Compound	System	Functional	Remark	Segregation energy from a substitutional site in bulk TiSi2 (negative if bound) [eV]
Co_Si substitutional defect at the (011) twin boundary in C54-type TiSi2	in place of one silicon atom 1.1 Å off the boundary plane, one impurity atom per 1.13 nm², indexed with a < b < c	r2SCAN	not checked against measurements	-0.53